Calculations on Si replacing Hf adjacent to a Li interstitial defect in monoclinic hafnium(IV) oxide (charge 0, spin 1/2, about C1 symmetry, nucleus: Si with 3 O at 1.64 to 1.67 Å and 1 Li at 2.36 Å, part of the defect and with the most spin) with HSE06 (remark: this charge is never the stable one) yield a local spin population from Voronoi analysis of 0.534 electrons, a spin-up minus spin-down s occupation in the atom's PAW sphere of 0.143 electrons, a p-projected spin magnetization within the atom's PAW sphere of 0.178 electrons and a d contribution to the site's PAW-sphere spin magnetisation of 0.016 electrons.
With PBEsol on HSE06 geometries, we obtain for vanadium replacing Si in 4H-carborundum [P6₃mc] (4H polytype, charge -1, spin 1, on the quasi-cubic site of Si, about C3v symmetry, nucleus: Si with 4 C at 1.88 to 1.90 Å, 4.39 Å from the atom with the most spin, mean of 3 alike) a local spin population from Voronoi analysis of 0.001 electrons.